Q: What does r2SCAN meta-GGA give for CuInAl3GaS8 in R3m (remark: without LO-TO splitting)?
A: The highest zone-center phonon frequency is 425 cm⁻¹.

Q: What does r2SCAN meta-GGA give for CsKSbF6 in P3m1 (on the lattice of CsKBiF6) (remark: without LO-TO splitting)?
A: The highest zone-center phonon frequency is 500 cm⁻¹.

Q: What does GGA-PBEsol give for K2PtS2 in Cmc21 (pressure: 2 GPa) (remark: without LO-TO splitting)?
A: The highest zone-center phonon frequency is 363 cm⁻¹.

Q: What does HSE06+D3 give for BiNO2F6 in Cmmm (at 6 GPa) (remark: without LO-TO splitting)?
A: The highest zone-center phonon frequency is 2616 cm⁻¹.

Q: What does GGA-PBEsol give for Li6YLuAs4 in C2/m (biaxial ε∥ = +2%, (100) plane) (remark: without LO-TO splitting)?
A: The highest zone-center phonon frequency is 445 cm⁻¹.

Task: estimate the r2SCAN meta-GGA result for lead scandium niobate in R-3 (remark: without LO-TO splitting).
Answer: highest zone-center phonon frequency 796 cm⁻¹

Task: estimate the GGA-PBEsol result for PdPb2 in I4/mcm (remark: without LO-TO splitting).
Answer: highest zone-center phonon frequency 150 cm⁻¹

Q: What does rev-vdW-DF2 give for Al2SSe2 in Imm2 (remark: without LO-TO splitting)?
A: The highest zone-center phonon frequency is 472 cm⁻¹.

Task: estimate the PET-MAD-S 1.6 (machine-learned potential) result for CsKHfF6 in P312 (remark: without LO-TO splitting).
Answer: highest zone-center phonon frequency 568 cm⁻¹

Q: What does GGA-PBEsol give for KGaGe in P63/mmc (constrained to the KGaSi lattice) (remark: without LO-TO splitting)?
A: The highest zone-center phonon frequency is 293 cm⁻¹.

Q: What does rVV10 give for tin(IV) selenide in R-3m (pressure: 4.5 GPa) (remark: without LO-TO splitting)?
A: The highest zone-center phonon frequency is 230 cm⁻¹.

Q: What does PET-MAD-S 1.6 (machine-learned potential) give for ordered Sr0.5Ca1.5Ag3Al in R3m (remark: without LO-TO splitting)?
A: The highest zone-center phonon frequency is 219 cm⁻¹.

Q: What does BEEF-vdW give for L12 Ag3In (uniaxially strained by +1% along [111]) (remark: doubtful: the k-mesh, or the interpolation on it, may be too coarse; without LO-TO splitting)?
A: The highest zone-center phonon frequency is 134 cm⁻¹.

Q: What does GGA-PBEsol give for MgSiSe3 in R-3 (remark: without LO-TO splitting)?
A: The highest zone-center phonon frequency is 392 cm⁻¹.

Q: What does r2SCAN meta-GGA give for Ba2TaO4 in I4/mmm (pressure: 2 GPa) (remark: without LO-TO splitting)?
A: The highest zone-center phonon frequency is 561 cm⁻¹.

Task: estimate the GGA-PBEsol result for Ca2Bi3 in Immm (remark: without LO-TO splitting).
Answer: highest zone-center phonon frequency 176 cm⁻¹

Task: estimate the GGA-PBEsol result for Mg3RhCu2 in P4/mmm (remark: without LO-TO splitting).
Answer: highest zone-center phonon frequency 320 cm⁻¹

Q: What does EAM (force field) give for Ti3WAl2 in P-3m1 (remark: without LO-TO splitting)?
A: The highest zone-center phonon frequency is 276 cm⁻¹.

Task: estimate the r²SCAN+D4 result for CsGaH4 in F-43m (remark: without LO-TO splitting).
Answer: highest zone-center phonon frequency 1852 cm⁻¹

Q: What does GGA-PBEsol give for WPt in P4/nmm (remark: without LO-TO splitting)?
A: The highest zone-center phonon frequency is 217 cm⁻¹.

Task: estimate the r2SCAN meta-GGA result for Zn3Cd2In2S8 in F222 (biaxial ε∥ = -1.2%, (001) plane) (remark: without LO-TO splitting).
Answer: highest zone-center phonon frequency 337 cm⁻¹

Task: estimate the GFN1-xTB (tight binding) result for In2Ga2N3As in Pmm2 (biaxial ε∥ = +1.2%, (010) plane) (remark: without LO-TO splitting).
Answer: highest zone-center phonon frequency 431 cm⁻¹

Q: What does r2SCAN meta-GGA give for MgPt3O6 in Cmmm (remark: without LO-TO splitting)?
A: The highest zone-center phonon frequency is 739 cm⁻¹.

Task: estimate the vdW-DF3-opt2 result for PdGaAl in F-43m (remark: without LO-TO splitting).
Answer: highest zone-center phonon frequency 245 cm⁻¹